Calculated properties

Compound, System, Functional, Remark, Result
gaseous Hf(NHSiH2NHSiH2(cyclo[CHCHCHCHCH]))CpCl2, -, ωB97X-D3(BJ), -, dipole moment 2.97 D
gaseous TaH2(CH3)Cp2, -, ωB97X-D3(BJ), -, dipole moment 2.97 D
isolated neutral La–Re diatomic system, "lowest electronic state found, positive if the Re end is positive", scalar-relativistic r²SCAN, -, dipole moment (0.9 Å apart) 2.66 D; dipole moment (1 Å apart) -0.33 D; dipole moment (1.1 Å apart) -0.69 D; dipole moment (1.2 Å apart) -1.15 D; dipole moment (1.3 Å apart) -1.33 D; dipole moment (1.4 Å apart) -1.40 D
gaseous C6H18AsCl2NSi2 (SMILES C[Si](C)(C)N([As](Cl)Cl)[Si](C)(C)C), "from the crystal with space group P-1, 2 formula units per primitive cell", rev-vdW-DF2, -, dipole moment 3.81 D; lowest harmonic wavenumber 28 cm-1; mean As-Cl bond length 2.248 Å; mean As-N bond length 1.840 Å; mean Si-N bond length 1.788 Å; mean Si-C bond length 1.878 Å
gaseous AsCl2(NiPr2), name: dichloro(diisopropylamino)arsine, ωB97M-V without VV10//ωB97X-D3(BJ), -, dipole moment 3.70 D
gaseous WO(CH3S)Cl3, -, ωB97X-D3(BJ), -, dipole moment 3.68 D
gaseous MoH(OSi(OSiH3)3)(CO)5, -, ωB97X-D3(BJ), -, dipole moment 1.96 D
gaseous RhH(GeH3)Cl3, -, ωB97X-D3(BJ), "a species has a lower, rearranged form", dipole moment 3.32 D
gaseous Sc(CH3NC(CH2)NCH3)(Me-amd)2, "Me-amd: N,N'-dimethylacetamidinate", ωB97X-D3(BJ), -, dipole moment 0.16 D
gaseous C6H18Cl2NSbSi2 (SMILES C[Si](C)(C)[N]([Sb]([Cl])[Cl])[Si](C)(C)C), "from the crystal with space group P32, 9 formula units per primitive cell", rev-vdW-DF2, -, dipole moment 3.77 D; mean Sb-Cl bond length 2.401 Å; mean Sb-N bond length 2.036 Å; mean Si-N bond length 1.777 Å; mean Si-C bond length 1.881 Å
gaseous IrO(hfac)(CO)2, hfac: hexafluoroacetylacetonate, ωB97X-D3(BJ), -, dipole moment 3.44 D
gaseous Nb(OH)2Cl3, -, ωB97X-D3(BJ), -, dipole moment 0.98 D